Computed values

r2SCAN+rVV10 run on monoclinic HgPbK2I4 (C2/m, monoclinic) finished: shortest Pb–I bond length = 3.18 Å, shortest K–I bond length = 3.46 Å, shortest K–Hg bond length = 3.78 Å
r2SCAN+rVV10 run on monoclinic BeLiRbI4 (P2_1/m, monoclinic) finished: ΔE_hull = 28 meV per atom, cohesive energy E_c = 2.89 eV atom⁻¹, density ρ = 4.05 g/cm3, energy of formation including the spin-orbit interaction = -1.133 eV atom⁻¹
r²SCAN run on Y2WRu5B2 (P4/mbm) finished: lightness in the CIE L*a*b* color space = 79, CIELAB a* = -1, colour coordinate b* = -1, C* = 2
r²SCAN run on cubic AuPtMgY (F-43m, cubic) finished: K_0 = 104 GPa
r²SCAN run on tetragonal Pd5SbTe (P4/mmm, tetragonal) finished: calculated fundamental gap including spin–orbit effects = 0.00 eV
r²SCAN run on CaCuP (I41md) finished: imaginary part of the interband dielectric function at 0.5 eV = 0.03, imaginary part of the interband dielectric function at 0.75 eV = 0.24, imaginary part of the interband dielectric function at 1 eV = 0.49, imaginary part of the interband dielectric function at 1.25 eV = 0.78, imaginary part of the interband dielectric function at 1.5 eV = 2.0, imaginary part of the interband dielectric function at 2 eV = 18
r²SCAN run on orthorhombic AlPt3Fe2 (Cmmm, orthorhombic) finished: K_0 = 212 GPa
r²SCAN run on monoclinic Rh7Y3P4 (C2/m, monoclinic) finished: elastic constant C46 = -4.7 GPa
r²SCAN run on tetragonal Sn2ScLa9 (P4/mmm, tetragonal) finished: elastic constant C11 = 52.9 GPa, elastic constant C12 = 25.7 GPa, elastic constant C13 = 25.2 GPa, elastic constant C33 = 57.8 GPa, elastic constant C44 = 25.9 GPa, elastic constant C66 = 29.0 GPa
r2SCAN+rVV10 run on monoclinic C5H5N5O5 (C2/c, monoclinic) finished: ΔE(VB1–VB2) = 0.00 eV
r²SCAN run on orthorhombic SnRhAgS3 (Cmcm, orthorhombic) finished: Re(ε) at 633 nm = 9.8, ε_2 at 633 nm = 13
r²SCAN run on orthorhombic Ni3Tb2Si5 (Ibam, orthorhombic) finished: average volume per atom = 14.9 Å³/atom